Computed values

According to PBEsol, randomly distributed substitutional Al on Pt sites in Pt2Al3 in P-3m1 (6.0 per 100 lattice sites, or 15% of the Pt sites) has a smallest nearest-neighbour separation between platinum atoms of 2.90 Å, a minimum interatomic distance r_min for Pt-Al pairs of 2.41 Å and a smallest nearest-neighbour separation between aluminum atoms of 2.52 Å.

At the PBEsol level, anti-site disordering in platinum silicide in Pnma (long-range order parameter 0.50, where 1 is ordered and 0 random) (remark: the perfect host distorts too; the lattice partly rebuilt itself on relaxing; a cell changed shape, which a film might not allow; not fully relaxed) shows a smallest nearest-neighbour separation between platinum atoms of 2.61 Å, a minimum interatomic distance r_min for Pt-Si pairs of 2.27 Å and a smallest nearest-neighbour separation between silicon atoms of 2.32 Å.